{"compound": "Zr6CuSn2 intermetallic", "space_group": "P-62m", "method": "r²SCAN", "resistivity times mean free path along worst axis [×10⁻¹⁶ Ω m²]": 43.0}
{"compound": "Pd2Au3Al2 intermetallic", "space_group": "C2/m", "method": "r²SCAN", "colour CIELAB (L*)": 82, "colour CIELAB (a*)": 6, "colour CIELAB (b*)": 14, "colour CIELAB (C*)": 15}
{"compound": "cesium neptunium sulfide (CsNpS3)", "space_group": "Pm-3m", "method": "r²SCAN+rVV10", "net moment [μB per atom]": 0.40}
{"compound": "ordered TiI0.5Br0.5Cl", "space_group": "Pmn2_1", "method": "r²SCAN+U+rVV10", "volume [Å³ per atom]": 28.0}
{"compound": "KVO(PO4)", "space_group": "P2_12_12_1", "method": "r²SCAN+U shifted to the HSE06 gap", "refractive index at long wavelengths": 1.66, "electronic permittivity": 2.75, "refractive index at 589 nm": 1.68, "birefringence at long wavelengths": 0.143, "birefringence at 589 nm": 0.153, "Abbe number": 47}
{"compound": "La5IrIn intermetallic", "space_group": "P4/mmm", "method": "r²SCAN", "nearest neighbours (La–Ir) [Å]": 3.05, "nearest neighbours (La–La) [Å]": 3.33, "nearest neighbours (La–In) [Å]": 3.59}
{"compound": "cubic Ti3Sb", "method": "r²SCAN", "plasma frequency [eV]": 2.90, "rms Fermi velocity [×10⁵ m/s]": 3.18, "resistivity times mean free path [×10⁻¹⁶ Ω m²]": 19.6, "spin polarisation of current [%]": 15}
{"compound": "cobalt gold telluride (CoAuTe2)", "space_group": "R-3m", "method": "r²SCAN", "mean Bader basin volume (Co) [Å³]": 12.1, "mean Bader basin volume (Au) [Å³]": 31.6, "mean Bader basin volume (Te) [Å³]": 27.1}
{"compound": "NiRh3As2", "space_group": "Ibam", "method": "r²SCAN", "volume [Å³ per atom]": 14.0}
{"compound": "Ta3CoGa2C", "space_group": "Fd-3m", "method": "r²SCAN", "largest spin moment within a sphere [μB]": 0.36, "mean spin splitting in the top 1 eV of filled states [eV]": 0.048, "mean spin splitting in the bottom 1 eV of empty states [eV]": 0.032, "largest spin polarisation of a current [%]": 11, "best other order less best altermagnet [meV per magnetic atom]": -0.6}
{"compound": "SrYIn2", "space_group": "P4/mmm", "method": "r²SCAN", "mean Bader charge (Sr) [e]": 1.24, "mean Bader charge (Y) [e]": 1.47, "mean Bader charge (In) [e]": -1.36}
{"compound": "RhPt5 intermetallic", "space_group": "P4/mmm", "method": "r²SCAN", "remark": "metallic, and in good metals electrons carry most of the heat", "electronic thermal conductivity by Wiedemann Franz at 300 K [W/(m K)]": 53, "bulk over shear modulus": 3.46, "longitudinal sound speed [km/s]": 4.28, "transverse sound speed [km/s]": 1.96, "mean sound speed [km/s]": 2.20, "Debye temperature [K]": 266, "minimum lattice thermal conductivity [W/(m K)]": 0.75}